Q: What does r2SCAN give for trigonal Cu18 Ga9 Gd1 In8 O36 [P3̄m1, #164]?
A: The rigidity modulus is 45 GPa and the Young's modulus is 122 GPa.

Q: What does r2SCAN give for orthorhombic B2 Ni1 Rh1 W2 [Pmn2₁, #31]?
A: The mean atomic volume is 10.9 A^3/atom.